DFT results

[LDA] Hf3In4 (P4/mbm): calculated electronic band gap = 0.00 eV
[rMS-RPBEl] Hf2NbCN2 (I4mm), (110) surface, 6.7 Å film: calculated electronic band gap = 0.00 eV
[HSE06+D3(BJ)] Au2ClF3 (C2) (remark: doubtful): calculated electronic band gap = 0.37 eV
[r2SCAN] ordered AgCl₀.₅Br₀.₅ (Fmm2), (010) face, film 5.9 angstroms in thickness: calculated electronic band gap = 2.38 eV
[HISS] scandium palladium lead germanide ScPd₆PbGe (P6̄): calculated electronic band gap = 0.00 eV
[PBEsol] AgGeSiP₃ (Cm), (010) face, film 3.8 angstroms in thickness: calculated electronic band gap = 0.84 eV
[vdW-DF2] ordered BeSn₀.₅Ge₀.₅P₂ (I4̄): calculated electronic band gap = 1.12 eV
[LDA] ordered Sn₀.₈Ge₀.₂S₀.₈Se₁.₂ (Cm), 2D form, 1-layer-thick film: calculated electronic band gap = 0.56 eV